DFT results

DFT (PBEsol) gives InPO4 (P3121) (remark: doubtful) a mh* (harmonic average over directions) of 3.974 mₑ.
DFT (PBEsol) predicts that ordered W0.75Mo0.25SeTe (Pmm2) (+1% uniaxial strain along [001]) has a mh* (harmonic average over directions) of 1.171 mₑ.
DFT (PBEsol) predicts that MgCd2ZnTe4 (Cm) has a mh* (harmonic average over directions) of 0.229 mₑ.
GLLB-SC gives K2Li2TeSe3 (P3m1) (at 0.5 GPa) a mh* (harmonic average over directions) of 0.992 mₑ.
DFT (r2SCAN) gives ordered GeS0.25Se0.75 (Pm) a mh* (harmonic average over directions) of 0.653 mₑ.
DFT (PBEsol) gives PbTi3O8 (Cmmm) a mh* (harmonic average over directions) of 1.938 mₑ.
DFT (PBE) predicts that ordered MgS0.2Te0.8 (I4/mmm) has a mh* (harmonic average over directions) of 0.539 mₑ.
DFT (PBE) gives a sheet of YInTe2Cl2 (+4.8% biaxial strain in its plane) a mh* (harmonic average over directions) of 0.882 mₑ, an E_strained − E_unstrained of 21.14 meV atom⁻¹ and a mean normal membrane stress (tension positive) of 1.251 N/m.
AM05 gives Sr2InTaO6 (P4/mmm) a mh* (harmonic average over directions) of 0.638 mₑ.
DFT (PBE) gives Al4N3F3 (C2) (+1% biaxial strain in the (001) plane) a mh* (harmonic average over directions) of 2.143 mₑ, an E_strained − E_unstrained of 0.839 meV atom⁻¹ and an average of the two in-plane principal stresses (tension taken as positive) of 2.985 GPa.
r2SCAN+SOC gives ordered CaSn0.5Ge0.5F4 (P4mm) (remark: doubtful) a mh* (harmonic average over directions) of 2.566 mₑ.
WC gives ordered Cd0.2Zn0.8Se (R3m) (-1.5% biaxial strain in the (0001) plane) a mh* (harmonic average over directions) of 0.320 mₑ.
r2SCAN+rVV10 gives GaAl2Sb3 (Imm2) a mh* (harmonic average over directions) of 0.159 mₑ.
DFT-LDA gives Se3Cl2 (P21/c) (remark: doubtful) a mh* (harmonic average over directions) of 1.423 mₑ.
MS2 gives H12CuSnN2O6 (P-1) (+3% biaxial strain in the (100) plane, other dimensions held) (remark: doubtful) a mh* (harmonic average over directions) of 3.317 mₑ.
DFT (PBEsol) gives ordered Pb3ZnS1.5Se2.5 (Pm) a mh* (harmonic average over directions) of 0.487 mₑ.